stannite-type InZn2CuSe4, temperature: 300 by Boltzmann equation in PBEsol → mean lattice thermal conductivity at 300 K by the Boltzmann equation in PBEsol 9.24 W/(m K), lattice thermal conductivity in its worst direction at 300 K by the Boltzmann equation in PBEsol 9.13 W/(m K), ratio of the best direction's lattice thermal conductivity to the worst's at 300 K by the Boltzmann equation in PBEsol 1.02, mean width of the phonons, as a share of their frequency, at 300 K by the Boltzmann equation in PBEsol 1.95 %, share of the lattice thermal conductivity that is tunnelling between modes at 300 K by the Boltzmann equation in PBEsol 1.65 %